DFT results

Task: estimate the r2SCAN meta-GGA result for a (010) slab of Y2PdGe [Amm2] (t_film = 3.9 Å).
Answer: EA 1.93 eV

Q: What does DFT (PBEsol) give for Ta2WMo2 [Fmm2] (remark: without LO-TO splitting)?
A: The highest optical phonon frequency at Γ is 235 cm^-1.

Task: estimate the MS-PBEl result for a (110) slab of LaYAgCu [F-43m] (t_film = 10.2 Å).
Answer: work function 2.84 eV

Q: What does PET-OMat-S (machine-learned potential) give for Ta3Si5Ge [C2]?
A: The Voigt–Reuss–Hill shear modulus is 123.8 GPa, the isotropic Young's modulus in the Voigt–Reuss–Hill (VRH) scheme is 300.5 GPa, the highest zone-center phonon frequency of the computed cell is 394.5 cm^-1, the alloy formation enthalpy from the P6422 parent compounds TaSi2 and TaGe2 is 12.26 meV per atom, the Poisson's ratio (Voigt–Reuss–Hill average) is 0.214 and the polycrystalline longitudinal sound velocity is 6.046 km s⁻¹.